Crystal	Symmetry	System	Theory	Remark	Result
Ni5Pd7	C2/m	(100) surface, 16.3 Å slab	r2SCAN meta-GGA	-	density of electronic states g(E) within roughly 0.2 eV on either side of the Fermi level 0.801 states/eV per atom; spin polarization near the Fermi level -63.26 %; maximum atom-resolved spin moment 1.148 μB
SnPd5Se2	I4/mmm	free-standing 2D crystal, 1-layer slab	r2SCAN meta-GGA	doubtful	density of electronic states g(E) within roughly 0.2 eV on either side of the Fermi level 0.455 states/eV per atom
C54 titanium disilicide	-	(110) surface, 4.1 Å slab	optB88-vdW	-	density of electronic states g(E) within roughly 0.2 eV on either side of the Fermi level 0.490 states/eV per atom
Al6NiTi	C2/m	(010) surface, 5.9 Å slab	DFT (PBEsol)	-	density of electronic states g(E) within roughly 0.2 eV on either side of the Fermi level 0.652 states/eV per atom
NiMnS4	C2/m	-	rVV10	-	density of electronic states g(E) within roughly 0.2 eV on either side of the Fermi level 0.385 states/eV per atom; spin polarization near the Fermi level -35.23 %; isotropic shear modulus μ (Hill approximation) 25.71 GPa; Hill-averaged Young's modulus 65.98 GPa; maximum atom-resolved spin moment 2.626 μB; VRH Poisson's ratio 0.283
NiCo3	Pm-3m	-	DFT (PBEsol)	-	density of electronic states g(E) within roughly 0.2 eV on either side of the Fermi level 1.083 states/eV per atom; spin polarization near the Fermi level -71.44 %; maximum atom-resolved spin moment 1.691 μB
Sc4Pd2AgIn	R-3m	(10-10) surface, 6.8 Å film	rev-vdW-DF2	-	density of electronic states g(E) within roughly 0.2 eV on either side of the Fermi level 0.784 states/eV per atom
YLa4Se5	I4/mmm	(110) surface, 6.0 Å slab	DFT-LDA	-	density of electronic states g(E) within roughly 0.2 eV on either side of the Fermi level 0.411 states/eV per atom
Ni4PdFe	C2/m	-	HSE06 hybrid DFT	-	density of electronic states g(E) within roughly 0.2 eV on either side of the Fermi level 0.286 states/eV per atom; spin polarization near the Fermi level -26.43 %; maximum atom-resolved spin moment 3.496 μB
SnPd2BaSb	P2_1/m	(010) surface, 7.0 Å slab	r²SCAN+SOC	-	density of electronic states g(E) within roughly 0.2 eV on either side of the Fermi level 0.590 states/eV per atom
PdPt2Co	R-3m	-	PBEsol+SOC	-	density of electronic states g(E) within roughly 0.2 eV on either side of the Fermi level 1.084 states/eV per atom; maximum atom-resolved spin moment 1.948 μB; maximum on-site orbital magnetic moment (absolute value) 0.095 μB
Ni2SnTe2	P63/mmc	sheet, 3 layers	r²SCAN+D3(BJ)	-	density of electronic states g(E) within roughly 0.2 eV on either side of the Fermi level 0.589 states/eV per atom
TiWSi2	Pmn2_1	-	DFT (PBEsol)	-	density of electronic states g(E) within roughly 0.2 eV on either side of the Fermi level 0.484 states/eV per atom
Sr6ZnBi2	P-62m	(10-10) surface, 7.6 Å film	BEEF-vdW	doubtful	density of electronic states g(E) within roughly 0.2 eV on either side of the Fermi level 0.540 states/eV per atom
Al3Ti2	-	(100)-oriented film, film thickness ~8 Å, {110}-oriented with respect to the parent cubic axes	DFT-LDA	-	density of electronic states g(E) within roughly 0.2 eV on either side of the Fermi level 0.831 states/eV per atom
AlCo2Zr2	P4/mbm	(100) surface, 10.3 Å slab	r²SCAN+rVV10	-	density of electronic states g(E) within roughly 0.2 eV on either side of the Fermi level 0.782 states/eV per atom
IrNbTaTi	F-43m	-	DFT (PBEsol)	-	density of electronic states g(E) within roughly 0.2 eV on either side of the Fermi level 0.740 states/eV per atom; ⟨v_F⟩ 4.006 10⁵ m/s; isotropic shear modulus μ (Hill approximation) 95.72 GPa; Hill-averaged Young's modulus 251.9 GPa; elastic stiffness c11 375.5 GPa; elastic stiffness c12 153.9 GPa
WRh2Co	Ama2	(010) surface, 9.2 Å film	DFT (PBEsol)	-	density of electronic states g(E) within roughly 0.2 eV on either side of the Fermi level 1.113 states/eV per atom; spin polarization near the Fermi level 6.84 %
FePdTe2	P-3m1	(11-20) surface, 8.0 Å slab	DFT (PBEsol)	-	density of electronic states g(E) within roughly 0.2 eV on either side of the Fermi level 0.898 states/eV per atom; spin polarization near the Fermi level -16.58 %; maximum atom-resolved spin moment 1.216 μB
Y5Ir4In	P4/mmm	(110) surface, 9.4 Å film	rev-vdW-DF2	doubtful	density of electronic states g(E) within roughly 0.2 eV on either side of the Fermi level 0.640 states/eV per atom
SnAg3	P6_3/mmc	(0001) surface, 9.5 Å slab	r²SCAN+rVV10	-	density of electronic states g(E) within roughly 0.2 eV on either side of the Fermi level 0.250 states/eV per atom
manganese disilicide	I4/mmm	-	OFR2	-	density of electronic states g(E) within roughly 0.2 eV on either side of the Fermi level 0.242 states/eV per atom; ⟨v_F⟩ 4.537 10⁵ m/s; spin polarization near the Fermi level 76.79 %; maximum atom-resolved spin moment 1.057 μB
Ni2CoTe2	Ibam	(110) surface, 10.3 Å slab	r²SCAN+rVV10	-	density of electronic states g(E) within roughly 0.2 eV on either side of the Fermi level 0.695 states/eV per atom
Cu2RhHf3	-	(110)-oriented film, parent-cubic {110} orientation, thickness of about 9 Å, with replacement of the outermost copper by nickel	DFT (PBEsol)	-	density of electronic states g(E) within roughly 0.2 eV on either side of the Fermi level 0.860 states/eV per atom